Computed values

Within PBEsol on HSE06 geometries, an N dangling bond (backed by two Si) with added F (charge 0; 3.7 Å into the amorphous Si4O5N2 from the interface; nearest its centre are F at 0.7 Å, N at 0.7 Å and Si at 2.1 Å) in a stack of Si4O5N2 on Si(001) (remark: atoms' shifts narrowly missed their lab check; one small model of the interface) is found to have a defect-induced initial-state N 1s core-level shift for one atom 0.7 Å from the defect center of 1.94 eV, an initial-state Si 2p core-electron binding energy shift (ΔCEBE) induced by the defect on one atom lying 2.1 Å from its centre, the lower in value of 2 classes at that radius of 0.12 eV, an initial-state ΔBE(Si 2p) due to the defect (single atom, higher ΔBE of 2 site types 2.1 Å from defect center) of 0.21 eV, a defect-induced initial-state O 1s core-level shift for one atom 2.7 Å from the defect center of 0.08 eV, a defect-induced initial-state N 1s core-level shift for one atom 2.8 Å from the defect center of 0.10 eV and a defect-induced initial-state N 1s core-level shift for one atom 2.9 Å from the defect center of 0.13 eV.
An N vacancy (charge -1; 4.0 Å into the amorphous Si3N4 from the interface at the N face (000-1) of GaN; nearest its centre are Si at 1.3 Å, Si at 2.1 Å and N at 2.3 Å) in a stack of polar-oriented GaN with Si3N4 overlayers was studied in PBEsol on HSE06 geometries (remark: atoms' shifts narrowly missed their lab check; one small model of the interface; a bond of the stack has broken), where its defect-induced initial-state N 1s core-level shift for one atom 3.1 Å from the defect center equals -0.49 eV, its defect-induced initial-state Si 2p core-level shift for one atom 3.2 Å from the defect center equals -0.46 eV, its defect-induced initial-state Si 2p core-level shift for one atom 3.3 Å from the defect center equals -0.48 eV and its defect-induced initial-state Si 2p core-level shift for one atom 3.4 Å from the defect center equals -0.28 eV.
Within PBEsol on HSE06 geometries, an N vacancy (charge 0; spin moment 1 μB; 4.0 Å into the Al0.25Ga0.75N from the interface at the Ga face (0001) of Al0.25Ga0.75N; nearest its centre are Ga at 1.9 Å, Al at 1.9 Å and Ga at 2.0 Å) in a stack of Al2O3 on Al0.25Ga0.75N(0001) (remark: atoms' shifts narrowly missed their lab check; one small model of the interface; the glass has partly ordered) is found to have a defect-caused initial-state shift of the N 1s binding energy averaged over the 2 atoms 3.1 Å from the defect's center that form the 2nd highest-valued of 3 sorts there of 0.12 eV, an initial-state N 1s core-level shift (CLS) in binding energy due to the defect for a single atom at 3.1 Å from its centre (highest in value of 3 inequivalent sites there) of 0.26 eV, a defect-induced initial-state Ga 2p core-level shift for one atom 3.2 Å from the defect center of 0.01 eV, a change in N 1s binding energy on introducing the defect (initial-state model, single-atom value, 3rd highest among 3 kinds of site 3.2 Å from the defect centre) of -0.08 eV, a defect-induced initial-state N 1s binding-energy shift for one atom 3.2 Å from the defect center (2nd highest value among 3 site types at that distance) of 0.00 eV and an initial-state N 1s binding-energy shift caused by the defect (mean over 2 atoms 3.2 Å from the defect's centre, the highest in value of 3 sorts there) of 0.07 eV.
An N vacancy (4.3 Å into the electrode from the electrode's outer plane; nearest its centre are Ti at 2.1 Å, Ti at 2.2 Å and Ti at 2.2 Å) in a stack of TiN(001)/monoclinic ZrO2(010)/TiN(001) capacitor with excess oxygen (5.5 atoms/nm²) was studied in PBEsol on r²SCAN geometries (remark: atoms' shifts narrowly missed their lab check; one small model of the interface), where its defect-induced N 1s XPS binding energy shift in the initial-state approximation, averaged over 3 atoms located 3.1 Å from the center of the defect equals 0.07 eV.